Simulation summary

monoclinic HfO2, zirconium-lithium pair (Zr_Hf–Li_i); PBE0 (remark: some electrons of Zr_Hf–Li_i(0) may be the host's own); (0/+) level relative to the valence band maximum: 5.55 eV
SnAg2Se3 [Imm2], silver vacancy defect; r2SCAN+rVV10 with HSE06 band edges; (−/0) level relative to the valence band maximum: 0.08 eV; (−/0) level's depth below the conduction band minimum: 0.03 eV
zinc-blende ZnS [F-43m], chlorine-hydrogen pair (Cl_S–H_i); HSE06 (remark: Cl_S–H_i(+2) is lower with its parts further apart); (0/2+) level relative to the valence band maximum: 1.50 eV; (0/2+) level's depth below the conduction band minimum: 1.87 eV
GaScSr2S5 [Cmc2_1], fluorine on the sulfur site, site 4a at 0 0.35 0.68; HSE06 (remark: further charges may be stable); (0/+) level relative to the valence band maximum: 2.88 eV; (0/+) level's depth below the conduction band minimum: 0.05 eV
SnGe3O8 [Immm], nitrogen on the oxygen site, site 4j at 0.5 0 0.31; r2SCAN with HSE06 band edges; (−/0) level relative to the valence band maximum: 2.28 eV; (−/0) level's depth below the conduction band minimum: 1.00 eV
c-In2O3, molybdenum-hydrogen pair (Mo_In–H_i); HSE06; (3+/4+) level relative to the valence band maximum: 1.35 eV; (3+/4+) level's depth below the conduction band minimum: 1.25 eV; (2+/3+) level relative to the valence band maximum: 2.00 eV; (2+/3+) level's depth below the conduction band minimum: 0.60 eV
fergusonite NbLuO4 [C2/c], fluorine on the oxygen site, site 8f at 0.17 0.29 0.66; HSE06 (remark: further charges may be stable); (0/+) level relative to the valence band maximum: 3.93 eV; (0/+) level's depth below the conduction band minimum: 1.30 eV
InAgS2 [Pna2_1], nickel on the indium site; HSE06; (−/0) level relative to the valence band maximum: 0.37 eV; (−/0) level's depth below the conduction band minimum: 1.23 eV
β-Ga2O3 [C2/m], C on O's site next to a vacancy of O; PBE0; (0/2+) level relative to the valence band maximum: 3.18 eV; (2−/0) level relative to the valence band maximum: 4.12 eV
MoAl2O6 [P4_2/mnm], fluorine on the oxygen site, site 4f at 0.3 0.3 0; r2SCAN with HSE06 band edges (remark: further charges may be stable; Its formation energy is below zero at every Fermi level, so either the crystal takes up this defect in bulk, or a competing phase that would limit it isn't listed); (0/+) level relative to the valence band maximum: 1.65 eV; (0/+) level's depth below the conduction band minimum: 0.56 eV
BaZnCO3F2 [P6_3/m], fluorine vacancy defect; DD-RSH-CAM (remark: further charges may be stable); (0/+) level relative to the valence band maximum: 7.15 eV; (0/+) level's depth below the conduction band minimum: 2.73 eV; (−/0) level relative to the valence band maximum: 7.25 eV; (−/0) level's depth below the conduction band minimum: 2.62 eV
ZnAs2 [P21/c], S on As's site, site 4e at 0.07 0.74 0.89; r2SCAN with HSE06 band edges; (−/+) level relative to the valence band maximum: 0.67 eV; (−/+) level's depth below the conduction band minimum: 0.24 eV